DFT results

Task: estimate the r2SCAN result for Ag5Al2F12 (space group C2/m).
Answer: formation energy from the elements -2.29 eV atom⁻¹

Task: estimate the r²SCAN+U+rVV10 result for KNpVCl6 (space group P-31c).
Answer: formation energy from the elements -2.08 eV atom⁻¹